{"compound": "Pt2CuSn", "space_group": "I4/mmm", "method": "r²SCAN", "calculated band gap [eV]": 0.00}
{"compound": "PbMg15Zn8Se16S8", "space_group": "P1", "method": "r²SCANh", "calculated band gap [eV]": 2.72}
{"compound": "Cu3VTe3Se", "space_group": "R3m", "method": "HSE06", "calculated band gap [eV]": 1.05}
{"compound": "Ga2SnTe4", "space_group": "I-4", "method": "HSE06", "calculated band gap [eV]": 0.82}
{"compound": "Ba2V3O9", "space_group": "P2_1", "method": "HSE06", "calculated band gap [eV]": 3.32}
{"compound": "tetradymite (Bi14Te13S8)", "method": "HSE06", "calculated band gap [eV]": 0.88}
{"compound": "β-NaFeO2-type cadmium germanium nitride", "method": "HSE06", "calculated band gap [eV]": 2.28}
{"compound": "CuAsSe", "space_group": "Pbcn", "method": "HSE06", "calculated band gap [eV]": 0.63}